| formula | symmetry | system | method | result |
|---|---|---|---|---|
| gallium iodide GaI<sub>2</sub> | C2, #5 | (100) surface plane, film thickness 20.6 Å | HSE12s | calculated minimum direct band gap 3.376 eV |
| NiAs-type AlP | - | Si<sub>P</sub> defect, on 1 of 24 sublattice sites | r2SCAN | a-axis length 3.614 angstrom; unit cell dimension c 5.688 angstrom; doped-site bond distance d<sub>avg</sub>, averaged over the 6 nearest neighbours 2.568 angstrom; relative change in mean atomic volume 0.561 % |
| thallium mercury niobium sulfide Tl<sub>11</sub>HgNb<sub>4</sub>S<sub>16</sub> | I-4m2, #119 | - | PBEsol | a-axis length 10.75 angstrom; unit cell dimension c 14.85 angstrom |
| K<sub>4</sub>RuN<sub>6</sub>O<sub>12</sub> | R-3, #148 | V<sub>K</sub><sup>×</sup> defect (site 2 of 2), 46-atom supercell, referenced to the pure elements | PBEsol | formation energy E<sub>f</sub> 4.22 eV |